Computed values

amorphous In-Ga-Zn oxide (In:Ga:Zn = 10:1:1), In atom (bonded to 5 O; 3.34 Å from the defect) at an O vacancy with one H 3.1 Å away (charge -1; as H on metal; the missing O was bonded to 4 In; the metals nearest to the vacant site are In at 1.7 Å, In at 1.9 Å, In at 2.2 Å, In at 3.1 Å and In at 3.7 Å) by r2SCAN (remark: not checked against measurements; a learned potential made the glass; it may ionize in a larger cell; metals trap two of the electrons, and in HSE06 such forms are almost never as stable as charge +1; without the cell's charged background, about 0.2 eV higher per unit of positive charge; with the core hole its sign may differ) -> initial-state ΔBE(In 1s) vs. the In mean in the defect-free film 0.48 eV, In 1s binding energy shift in the initial-state approximation, relative to the same atom without the defect -0.01 eV
a-InGaO (In:Ga = 2:1), In atom (bonded to 5 O; 3.58 Å from the defect) at interstitial H (charge -1; as a hydroxyl; nearest metals In at 2.6 Å, In at 2.6 Å, Ga at 2.8 Å, Ga at 2.9 Å and In at 2.9 Å) by r2SCAN (remark: not checked against measurements; a learned potential made the glass; it may ionize in a larger cell; metals trap two of the electrons, and in HSE06 such forms are almost never as stable as charge +1; includes a lasting rearrangement of the glass; without the cell's charged background, about 0.2 eV higher per unit of positive charge; with the core hole its sign may differ) -> initial-state ΔBE(In 1s) vs. the In mean in the defect-free film -0.16 eV, In 1s binding energy shift in the initial-state approximation, relative to the same atom without the defect -0.08 eV